Simulation summary

1. the aqueous cleavage of the Si-N bond of Si(OH)3-NH2 (a cluster model of silicon nitride) by H3PO4, 2 further explicit waters, etchant at 1 mol/L, associative path: PBE0-D3(BJ)/SMD//B3LYP-D4 (remark: this method missed its lab check) ΔG(separated reactants → reactant complex) at 25 °C -24.0 kJ mol⁻¹, G(TS1) − G(separated reactants) for Si–O formation at 25 °C -6.3 kJ mol⁻¹, G_rel of the intermediate (adduct, 25 °C, separated reactants as reference) -37.3 kJ mol⁻¹, ΔG‡(TS2) with respect to the separated reactants for Si–N bond scission at 25 °C -10.1 kJ mol⁻¹, relative Gibbs energy of the post-reaction complex (25 °C, separated reactants as zero) -74.9 kJ mol⁻¹
2. aqueous [Co(C5H5N)(H2O)5]²⁺, octahedral, quartet, ligand bound by 1 ring N; ligand, in any protonation state: pyridine: B3LYP-D4/C-PCM with no outer waters r(O–H) for the most positive H 0.971 Å, vibrational ZPE 561.8 kJ mol⁻¹, co-ordination number of the cobalt centre 6
3. O-precovered Mo(110) (10.7 O per nm²) with adsorbed MoO2I, in-plane cell area 1.12 nm²: r2SCAN+rVV10//rev-vdW-DF2 (remark: the same calculation in rev-vdW-DF2 missed its lab check on clean surfaces; the layer rearranges into a higher form than its reference, and a lower one may exist; the layer has a lower arrangement that the search missed) binding energy to the surface (negative if bound) -4.63 eV
4. amorphous MoO3, OH coverage 4.1 nm⁻² (native MoOx model), reaction MoO2Br2 → MoO2Br* + Br*, 1.46 nm² slab cell, gas phase at 10 Pa: transition-state theory on ωB97M-V//r2SCAN+rVV10 (remark: r2SCAN+rVV10 missed its lab check on sticking probabilities; from a constrained structure, not a true saddle; one patch of a glass that a learned potential made; the product can fall back, so it assumes a further step that takes 1 s; with estimated vibrations) log10 of the net rate per site in s⁻¹ at 150 °C, ignoring competing reactions -10.5, log10 of the net rate per site in s⁻¹ at 250 °C, ignoring competing reactions -11.2, log10 of the net rate per site in s⁻¹ at 350 °C, ignoring competing reactions -11.7, log10 of the net rate per site in s⁻¹ at 450 °C, ignoring competing reactions -12.0
5. reduced-density amorphous InGaZnO4 (ρ = 4.75 g cm⁻³), O atom (neighbours Zn at 2.08 Å (which has 4 O), In at 2.18 Å (6 O), In at 2.19 Å (5 O), In at 2.27 Å (5 O)), undefected host, quenched structure no. 3: r2SCAN (remark: not checked against measurements; a learned potential made the glass) initial-state O 1s binding energy relative to the average for oxygen in the defect-free film 0.34 eV
6. gas-phase dissociative electron attachment e⁻ + PdCl2(PMe3) → PdCl(PMe3) + Cl⁻: ωB97M-V//ωB97X-D3(BJ) (remark: not checked against measurements) thermochemical threshold E_th(0 K) -0.39 eV
7. bare Ru(0001) surface, reaction SiCl4 → SiCl3* + Cl* (dissociative adsorption), A = 1.01 nm² per surface cell: r2SCAN+rVV10 (remark: not checked against measurements) ΔE_ads before reaction (negative if bound) -0.81 eV, product energy referenced to the separated reactants, at the energetically preferred site found -3.40 eV
8. P2O5-SiO2 glass with an atomic ratio Si:P of 8:1 (model composition Si32P4O74), reaction P-O + H2 → P-H + H-O of one molecule with one P-O bond, for cleavage of one typical 1.57 Å bond between the P under attack (bound to 4 O) and the departing O (bound to 1 P and 1 Si, bond angle 153°): r2SCAN+rVV10 (remark: the glass is a bond-switching model; the highest of 2 saddles; the H passes by way of another atom; a higher saddle may lie on the way) calculated Γ-point band gap of the cell at the transition state 4.95 eV
9. hydroxylated m-HfO2(-111) with terminal and bridging OH coverages of 2.3 and 2.3 nm⁻², Cl atom (bonded to B, and to Hf of the surface; one of 2 alike) of intact adsorbed BCl3, 0.76 nm⁻² coverage: r2SCAN ΔSCF on r2SCAN+rVV10 geometries (remark: its lab check passed, but had no case like this; a bond of the surface opens) chlorine 2p3/2 ionisation energy referred to the adsorbate-free surface's vacuum level after calibration against a single measured line 204.14 eV
10. a-SiO2 slab with 4.1 surface OH per nm², reaction [CH2O3S]H* + RuO4 → [CH2O3S]ORuO2(OH)* at a full inhibitor layer of methanesulfonic acid (bound by MeSO3H + OH* → CH3SO3* + H2O; 3.4 per nm²), 1.45 nm² slab cell, gas phase at 10 Pa: transition-state theory on optB88-vdW//r2SCAN+rVV10 (remark: not checked against measurements; an unconfirmed saddle; one patch of a glass that a learned potential made; the slab has a lower form; with estimated vibrations) Arrhenius E_a of the reaction from the adsorbed state at 250 °C 1.34 eV, log k (base 10, k in s⁻¹) for the surface reaction from the adsorbed state at 250 °C -1.4, log k_b (base 10, backward reaction, s⁻¹) at 250 °C -4.8, log10 of the reaction probability per impingement at T = 250 °C -12.3
11. gas-phase reaction InMe2(OiPr) + HF → InMeF(OiPr) + CH4: ωB97M(2)//PBE0-D3(BJ) (remark: not checked against measurements; the barrier from the reactants' complex may be much higher) H_TS − ΣH(separated reactants) at 298 K, one step 24.9 kJ mol⁻¹
12. Co at the Σ7 (111) twist grain boundary in fcc Cu, solute in place of Cu, solute density per area 2.58 nm⁻²: r2SCAN + Landauer transport (remark: this method missed its lab check on pure metals' clean boundaries; the solute hardly binds there; the solute's site lies off the boundary plane; the solute changed the boundary's structure; the functionals differ widely on the added resistance; what a magnetic solute adds depends strongly on the functional; may not be converged) spin-up resistance-area product 0.219 fΩ m², spin-down specific resistance 0.414 fΩ m²